DFT results

trigonal ordered Cd0.5Zn0.5S in P3m1, -1% biaxial strain parallel to (0001); r2SCAN meta-GGA; lattice constant a: 3.925 Å; lattice constant c: 6.631 Å; density: 4.540 g/cm³; mean distance to the nearest neighbour: 2.379 Å; shortest distance from Zn to its first shell of neighbours: 2.318 Å; longest distance from Zn to its first shell of neighbours: 2.382 Å
high-temperature tetragonal niobium oxyphosphate, -0.8% biaxial strain parallel to (100); SevenNet-0+D3(BJ) (machine-learned potential); lowest optical phonon at the zone centre (negative if imaginary): -67.27 cm⁻¹
CdHg2ZnTe4 in R3m; DFT (PBEsol); calculated band gap: 0.0 eV
trigonal Bi1 La1 O6 Ru1 in P312; OFR2; calculated band gap: 0.5 eV
LaAu2GeSi in I4mm; r2SCAN meta-GGA; density of states within about 0.2 eV of the Fermi level: 0.268 states/eV per atom
orthorhombic Ba3 Br1 Pb1 Sb1 Se2 in Immm; DFT (PBEsol); volume: 36 Å³/atom
monoclinic Ag1 Se2 Y1 in C2/m, +1% biaxial strain parallel to (010), zero out-of-plane strain; DFT-LDA; energy relative to the unstrained cell: 1.742 meV/atom; mean in-plane stress, positive in tension: 1.079 GPa
rhombohedral Mo1 Te6 Ti1 Zr1 in R3; DFT-LDA (remark: doubtful); volume: 26 Å³/atom
trigonal Mo2 S1 Se2 Te1 in P3m1; rVV10 (remark: without LO-TO splitting); highest zone-center phonon frequency: 340 cm-1
rhombohedral Cd1 Se1 Te3 Zn3 in R3m; PET-OMAD-S (machine-learned potential) (remark: without LO-TO splitting); highest zone-center phonon frequency: 218 cm-1
tetragonal aluminum sulfide (Al2S3) in I41md; DFT (PBEsol); volume: 24 Å³/atom
tetragonal Bi2 Br1 La1 O4 in P4/mmm, +1.6% axial strain along [100] at fixed cross-section; DFT (PBEsol); energy relative to the unstrained cell: 2.215 meV/atom; uniaxial stress, positive in tension: 2.435 GPa
monoclinic ordered Ta0.5Nb0.5As2 in Cm, +1.5% [001] uniaxial strain; r2SCAN meta-GGA; volume: 18 Å³/atom
orthorhombic nickel ditelluride (NiTe2) in Pnnm; DFT (PBEsol); lowest optical phonon at the zone centre (negative if imaginary): 62.99 cm⁻¹
trigonal Mg1 Mn2 P2 in P-3m1; PET-OMat-S (machine-learned potential); volume: 15 Å³/atom
cubic Cu4 La1 Pt1 in F-43m; r2SCAN+SOC; volume: 15 Å³/atom
Mg2MoPt3 in P4/mmm; HSE06 hybrid DFT; calculated band gap: 0.0 eV
tetragonal dimanganese arsenide (Mn2As) in P4/nmm; WC; net magnetic moment: 2.0 μB/atom
tetragonal Mg3 Ru1 Ti2 in P4/mmm; r2SCAN+SOC; density of states within about 0.2 eV of the Fermi level: 0.963 states/eV per atom
tetragonal Ag1 Ti2 in I4/mmm, -0.5% [001] uniaxial strain; HSE06 hybrid DFT; volume: 17 Å³/atom
tetragonal Fe1 Mg1 Pt2 in P4/mmm; r2SCAN+SOC; density of states within about 0.2 eV of the Fermi level: 0.496 states/eV per atom; largest spin moment on one atom: 3.340 μB; largest orbital moment on one atom, in size: 0.060 μB
tetragonal Ge4 Hf3 Ta4 Ti1 in I4mm; r2SCAN+SOC; calculated band gap: 0.0 eV
tetragonal Au1 C1 Mn1 Sc2 in P4/mmm; DFT (PBEsol) (remark: not the ground state); bulk modulus: 63 GPa
tetragonal Ag2 Ca1 S4 in I41/a; r2SCAN+D3(BJ); formation energy: -0.7 eV/atom
cubic Ba1 Ni2 O6 Sr1 in Fm-3m; HSE06 hybrid DFT; calculated band gap: 0.0 eV
orthorhombic Ba3 Hf4 O12 Sr1 in Amm2, +2.4% biaxial strain parallel to (001); HSE06 hybrid DFT; calculated band gap: 5.1 eV
Ti2GaN in R-3m; HSE06 hybrid DFT; formation energy: -1.2 eV/atom
cubic In1 Sb1 Sn1 in F-43m, same cell size and shape as AgSnSb; DFT (PBEsol); density of states within about 0.2 eV of the Fermi level: 0.579 states/eV per atom; mean Fermi velocity: 11.19 10⁵ m/s
trigonal S3 Se3 Sn2 Ti1 in P3m1; rVV10; shear modulus (Hill average): 18.71 GPa; Young's modulus (Hill average): 47.92 GPa; elastic constant C11: 108.1 GPa; elastic constant C12: 31.90 GPa; elastic constant C13: 16.08 GPa
tetragonal Rh1 Ta4 Zr1 in P4/mmm; HISS; volume: 18 Å³/atom
MoSiGe in P3212, at 6 GPa; r2SCAN meta-GGA (remark: without LO-TO splitting); highest zone-center phonon frequency: 371 cm-1
AlNiP in P4/nmm; HSE06 hybrid DFT; density of states within about 0.2 eV of the Fermi level: 0.073 states/eV per atom; shear modulus (Hill average): 42.05 GPa; Young's modulus (Hill average): 115.2 GPa; elastic constant C11: 226.5 GPa; elastic constant C12: 57.00 GPa; elastic constant C13: 127.6 GPa